Calculated properties

Compound & Symmetry & System & Method & Lowest optical phonon at the zone centre (negative if imaginary) [cm⁻¹] \\
\hline
ordered Cd0.5Hg0.5Te & P3m1 & +1% biaxial strain in the (0001) plane & LDA & 22.74 \\
ordered In0.5Al0.5Sb & P3m1 & on the lattice of GaAlSb2 & PBEsol & 17.30 \\